Computed values

Formula  Symmetry  System  Functional  Peak n-type ZT at 900 K with the lattice thermal conductivity scaled from 300 K
TlCuHfS3  Pnma  -  derived from AMSET without the carriers' screening of phonons (r2SCAN's bands fitted to HSE06's, with spin-orbit coupling), and from the phonons' Boltzmann equation (r2SCAN)  1.02
tetragonal scheelite BiVO4  I41/a  temperature: 300  derived from AMSET without the carriers' screening of phonons (r2SCAN's bands fitted to HSE06's, with spin-orbit coupling), and from the phonons' Boltzmann equation (r2SCAN)  0.43
V2O5  C2/m  -  derived from AMSET without the carriers' screening of phonons (r2SCAN's bands fitted to HSE06's, with spin-orbit coupling), and from the phonons' Boltzmann equation (r2SCAN+rVV10)  0.070
PbCu2O2  C2/c  temperature: 300  derived from AMSET without the carriers' screening of phonons (r2SCAN's bands fitted to HSE06's, with spin-orbit coupling), and from the phonons' Boltzmann equation (r2SCAN+U)  0.4
Si2Te3  P1  temperature: 300  derived from AMSET without the carriers' screening of phonons (r2SCAN's bands fitted to HSE06's, with spin-orbit coupling), and from the phonons' Boltzmann equation (r2SCAN+rVV10)  0.9
Sc2SeS2  Immm  -  derived from AMSET without the carriers' screening of phonons (r2SCAN's bands fitted to HSE06's, with spin-orbit coupling), and from the phonons' Boltzmann equation (r2SCAN)  0.41
CuAu3O6  P1  temperature: 300  derived from AMSET without the carriers' screening of phonons (r2SCAN's bands fitted to HSE06's, with spin-orbit coupling), and from the phonons' Boltzmann equation (r2SCAN)  0.070
AgInSiTe4  I-4  temperature: 300  derived from AMSET without the carriers' screening of phonons (r2SCAN's bands fitted to HSE06's, with spin-orbit coupling), and from the phonons' Boltzmann equation (r2SCAN)  1.41